formula, symmetry, system, theory, remark, result
trigonal Mo3MnGa2C2 (molybdenum manganese gallium carbide), P3m1, "neutral vacancy on the molybdenum sublattice (site 1 of 3), simulation box of 32 atoms", HISS, -, density of states within about 0.4 eV of the Fermi level 0.268 states/eV per atom; spin polarisation near the Fermi level 10.68 %; net spin moment of the cell 10.38 μB; largest spin moment on one atom 3.330 μB
triclinic Pt7Ni4 intermetallic, P-1, -, PBEsol+DMFT, -, theoretical band gap 0.0 eV
Fe4Co3 intermetallic, -, "(001) slab, ≈10-Å-thick layer, film plane {100} in the underlying cubic frame, outermost Fe exchanged for Ru", PBEsol, -, mean distance to the nearest neighbour 2.444 Å; height between the outermost atoms 8.654 Å; distance from a replaced site to the nearest atom of the rest of the film 2.490 Å
tetragonal TiNbAu intermetallic, P4/nmm, "neutral niobium on the titanium site, 24-atom supercell, elemental reference states", HSE06, doubtful: it includes the strain energy of another functional's geometry, formation energy 0.4 eV
rhombohedral FeCuO3 (iron copper oxide), R-3, -, MS-PBEl, not the ground state, net magnetic moment 0.6 μB/atom
orthorhombic Sr2PdAuZn2 intermetallic, Pmc21, -, SOGGA, -, formation energy -0.5 eV/atom
tetragonal ordered ZnS0.25Se0.75, P-4m2, "aluminum replacing zinc (next to 4 Se), site fraction 1/16", PET-OMat-S (machine-learned potential), -, substitution energy 0.3 eV
rhombohedral KPtF6 (potassium platinum fluoride), R-3m, "strontium replacing potassium, x_Sr = 12.5%", PBEsol, -, density of states within about 0.4 eV of the Fermi level 0.901 states/eV per atom
Ta3Nb5P8, Cm, "neutral P-on-Nb antisite (site 2 of 5), 32-atom cell, from the pure elements", MACE-MPA-0 (machine-learned potential), -, formation energy 3.2 eV
triclinic B4TeSe3S4, P1, -, rVV10, -, mean electron effective mass 1.47 m_e
rhombohedral AgCuF6 (silver copper fluoride), R-3, "(11-20) surface plane, thickness t = 5.2 Å", PBEsol, -, ionization energy 9.0 eV
monoclinic Zr8C3N2, C2/m, "phosphorus replacing carbon (site 2 of 2), site fraction 1/6", r2SCAN, -, lattice constant a 11.53 Å; lattice constant b 6.670 Å; lattice constant c 5.785 Å; mean distance from the doped site to its 6 nearest neighbours 2.444 Å; change in volume per atom 2.559 %